First-principles data

When an isolated pair of neutral V and Pb atoms (lowest electronic state found, head-on collision, by centre-of-mass energy) is calculated with scalar-relativistic Hartree-Fock (remark: not checked against measurements), the minimum approach distance at an energy of 300 eV is 0.899 angstrom, the minimum approach distance at an energy of 1000 eV is 0.655 angstrom and the minimum approach distance at an energy of 3000 eV is 0.4688 angstrom. We ran LAK + Landauer transport on nitrogen at the Σ5 [001](310) symmetrical tilt grain boundary in fcc iridium (interstitial solute, 1.07×10¹⁴ atoms/cm²) (remark: the same calculation in r2SCAN missed its lab check on pure metals' clean boundaries; may not be converged) and found that its added area-specific resistance vs. the undoped boundary is 0.006 fΩ m², its specific resistance is 0.826 fΩ m², its average reflection probability R is 62.4 % and its ballistic Landauer conductance per unit area is 0.7561 ×10¹⁵ S/m². When the etch step *NH + HBr(g) → Br (on 1 Si) + *NH-H (HBr splitting its H-Br bond; once the site has reacted with 1 HBr) on bare β-Si3N4(0001) (1.50 nm² cell) is calculated with r2SCAN+rVV10 (remark: the surface is metastable, as it has a lower form), the highest occupied level of the slab relative to the vacuum level before reaction is -6.16 eV, the vacuum-aligned LUMO level of the starting slab is -3.37 eV and the dipole change Δμ per cell along the outward surface normal (TS minus starting surface) is 0.32 e Å. We ran r2SCAN+rVV10 on Pca2₁ HfO2 with 9.38% Co on cation sites, compensated by vacancies on 4.69% of O sites (stress-free, Hf29Co3O61 SQS supercell, one configuration) and found that its average Born effective charge of Co is 2.31 e, its average Born effective charge of Hf is 5.15 e and its average Born effective charge of O is -2.56 e. We ran transition-state theory on optB88-vdW//r2SCAN+rVV10 on the reaction MoF6 → MoF5* + F* at a full inhibitor layer of aniline (bound by aniline → C6H6N* + ½ H2; 2.0 per nm²), less one molecule per cell, on clean (110) surface of tungsten (A = 1.48 nm², P = 10 Pa) (remark: not checked against measurements; from a constrained structure, not a true saddle; other bonds change too; with estimated vibrations) and found that its log10 of the net rate per site in s⁻¹ at 250 °C, for this reaction in the absence of competing ones is 4.2, its log10 of the net rate per site in s⁻¹ at 400 °C, for this reaction in the absence of competing ones is 4.1 and its log10 of the net rate per site in s⁻¹ at 550 °C, for this reaction in the absence of competing ones is 4.1. When the uncharged aqueous species [VF2(H2O)4] (octahedral coordination, spin quartet) is calculated with B3LYP-D4/C-PCM with no outer waters, the highest vibrational wavenumber in the harmonic approximation is 3830 cm-1. When hexagonal Mg3FeAl9Si5 (P-62m, hexagonal) (geometry optimized at the r²SCAN level) is calculated with HSE, the vF (Fermi-surface average) is 6.07 ×10⁵ m/s. We ran RPBE//rev-vdW-DF2 on the reaction BOC(CF3)(CHC(CF3)(O))* → hfac* + B* on Cu(111) (hfac: hexafluoroacetylacetonate) and found that its forward activation barrier from the adsorbed reactant is 2.10 eV. When an In atom (with a share of the trapped electrons; neighbours O at 2.08, 2.09, 2.34 and 2.46 Å; nearest metal Ga at 2.62 Å; 2.65 Å from the defect) at interstitial H (charge -1; as a hydroxyl; nearest metals Zn at 2.4 Å, Zn at 2.5 Å, In at 2.6 Å, In at 2.6 Å and In at 2.7 Å) in amorphous phase of In-Ga-Zn-O with 2:1:3 cation stoichiometry is calculated with HSE06 on r2SCAN geometries (remark: such values missed their lab check, which had only other elements; a learned potential made the glass; metals trap two of the electrons, and in HSE06 such forms are almost never as stable as charge +1; includes a lasting rearrangement of the glass; the sign means little, as η is near 1), the quadrupole coupling constant C_Q of ¹¹⁵In is 302 MHz and the quadrupole asymmetry parameter η is 0.91. We ran B2GP-PLYP-D3(BJ)//ωB97X-D3(BJ) on gaseous MoCl(NCMe) (name: (acetonitrile)chloromolybdenum) (remark: not checked against measurements) and found that its anion VDE is 1.68 eV. When a tungsten-for-silicon substitution in 3C-SiC (F-43m, cubic) (defects of charge +2 at 1×10²⁰ cm⁻³, 300 K, single-mode relaxation time approximation, no scattering by free electrons or holes) is calculated with PBEsol (partly with r2SCAN force constants) + T-matrix and Boltzmann transport (remark: the same calculation in r2SCAN missed its lab check on dopants that give free carriers; the defect's scattering is probably a little low; from a small supercell, whose images affect the defect strongly), the phonon frequency at 50% cumulative lattice thermal conductivity is 5.0 THz and the phonon mean free path at 50% cumulative thermal conductivity is 91 nm. When interstitial Ir in diamond cubic Si (Fd-3m) (net spin 0 μB at charge +1 and 1 μB at charge 0) is calculated with DD-r2SCAN (remark: the spin is unsure), the configuration-coordinate difference ΔQ between the q = +1 and q = 0 equilibrium geometries is 1.98 amu^½ Å and the maximum atomic displacement between charge states +1 and 0 is 0.11 angstrom. When a vacancy of Ge in diamond-cubic Ge (Fd-3m) (at the measured lattice, charge -1, spin 1/2, about Cs symmetry, nucleus: Ge with 3 Ge at 2.48 to 2.57 Å, 3.49 Å from the atom with the most spin, mean of 2 alike) is calculated with r2SCAN on HSE06 geometries (remark: probably depends on the cell's size; sensitive to the k-mesh), the Voronoi atomic spin population ρ is 0.028 electrons. We ran ωB97M-V//r2SCAN+rVV10 on HfCl4 adsorbed on bare InAs(110) (coverage 0.64 per nm², intact) (remark: the same calculation in r2SCAN+rVV10 missed its lab check) and found that its adsorption energy (negative if bound) is -1.36 eV. We ran HSE06 on r2SCAN geometries on a Ga atom (neighbours O at 1.81, 1.82, 1.88 and 1.90 Å; nearest metal Zn at 3.01 Å; 2.41 Å from the defect) at interstitial H (charge +1; as a hydroxyl; nearest metals Ga at 2.4 Å, Zn at 2.7 Å, Zn at 2.9 Å, Zn at 2.9 Å and Ga at 3.1 Å) in low-density amorphous structure of InGaZnO4 at 5.24 grams per cubic centimetre (remark: such values missed their lab check; a learned potential made the glass) and found that its ⁷¹Ga quadrupole coupling constant (C_Q) is -11.4 MHz and its quadrupole asymmetry parameter η is 0.45. We ran RPBE//rev-vdW-DF2 on the elementary step AlH(CH3)2F* → AlH(CH3)2* + F* at the Al/Ir-terminated (110) surface of IrAl (remark: this method puts whole depositions too far uphill; a bond is so stretched that an adsorbate may be little more than its pieces) and found that its ΔrE for separately adsorbed species is 0.73 eV.